Calculated properties

Compound  Space group  Theory  Remark  Result
C$_{4}$H$_{5}$ON$_{2}$I  P$\bar{1}$  DFT-r2SCAN  -  r2SCAN band gap without spin-orbit coupling 3.68 eV
K$_{2}$SeTe$_{2}$Ti  P$\bar{1}$  r2SCAN+rVV10  -  V$_{zz}$(Ti) 3.68 ×10²¹ V/m²; EFG asymmetry (Ti) 0.08; Ti quadrupolar coupling constant C$_{Q}$ (absolute value) 22.0 MHz; highest zero-field quadrupole resonance frequency of the Ti nuclei 4.70 MHz; V$_{zz}$(Se) -2.91 ×10²¹ V/m²; EFG asymmetry (Se) 0.93
Al$_{2}$CuY$_{6}$  P4$_{2}$/mnm  DFT-r2SCAN  -  Fermi-level density of states 0.91 per eV per atom
Mo3CrB4  Imm2  DFT-r2SCAN  -  nearest-neighbour B–B distance 1.85 Å; d$_{NN}$(Cr–B) 2.21 Å; d$_{NN}$(Mo–B) 2.28 Å
CuRbSe$_{2}$TeZr  Cmcm  r2SCAN+rVV10  -  heat of formation -1.19 eV per atom
CaO$_{6}$PtTe  P$\bar{3}$1c  DFT-r2SCAN  -  m*$_{DOS}$ (electrons) 11 mₑ; electron effective density of states (Nc) at 300 K 9e+20 per cm³; CB1–CB2 separation 0.00 eV; m$_{h}$ 4.5 mₑ; hole density-of-states effective mass 15 mₑ; VB effective density of states at 300 K 1.4e+21 per cm³
Au$_{2}$GeMg$_{5}$  Pbam  DFT-r2SCAN  -  average atomic basin volume of magnesium from Bader analysis 6.7 Å3; average atomic basin volume of gold from Bader analysis 40.5 Å3; average atomic basin volume of germanium from Bader analysis 40.0 Å3
BiInRh  F$\bar{4}$3m  DFT-r2SCAN  metallic, and in good metals electrons carry most of the heat  bulk-to-shear modulus ratio 3.45; longitudinal sound velocity 3.65 km/s; shear wave velocity 1.67 km/s; average sound velocity 1.88 km/s; Debye temperature θ$_{D}$ 197 K; amorphous limit of the lattice thermal conductivity 0.48 W/(m K)
C$_{10}$H$_{12}$Ag$_{2}$N$_{2}$O$_{6}$S$_{8}$  P2$_{1}$/c  r2SCAN+SOC  -  electronic band gap at the r2SCAN+SOC level 1.74 eV
Dy2B4C  Immm  DFT-r2SCAN  -  bandwidth of hyperbolic dispersion 0.00 eV; average interband dielectric loss factor ε″ over the 800–2500 nm band 19
Li2PtSb  F-43m  DFT-r2SCAN  -  total DOS at the Fermi energy calculated with SOC 0.29 per eV per atom
Cl$_{9}$Cr$_{2}$K$_{3}$  P6$_{3}$/m  r2SCAN+U+rVV10  -  highest spin moment in any atom-centred sphere 2.67 Bohr magnetons; energy of the lowest competing magnetic order relative to the lowest altermagnetic order -2.1 meV per magnetic atom
AtGaO$_{6}$Ra  P312  r2SCAN shifted to the HSE06 gap  -  long-wavelength index of refraction 1.94; electronic part of the relative permittivity (ε$_{el}$) 3.75; n at 589 nm 2.02; static electronic birefringence 0.060; refractive-index anisotropy at 589 nm 0.082; direct-transition absorption onset at α = 1 × 10⁴ cm⁻¹ 3.12 eV
Au$_{2}$CoLa$_{4}$  C2/m  DFT-r2SCAN  -  resistivity × MFP, worst axis 29.3 ×10⁻¹⁶ Ω m²
Ni$_{20}$P$_{13}$Y$_{6}$  P$\bar{6}$  DFT-r2SCAN  -  mean Bader charge on yttrium atoms 1.73 e; mean Bader charge on nickel atoms 0.00 e; mean Bader charge on phosphorus atoms -0.79 e
SrCa2F7  Cm  DFT-r2SCAN  -  V$_{zz}$(Sr) 3.18 ×10²¹ V/m²; EFG asymmetry (Sr) 0.79; Sr quadrupolar coupling constant C$_{Q}$ (absolute value) 23.5 MHz; highest zero-field quadrupole resonance frequency of the Sr nuclei 3.70 MHz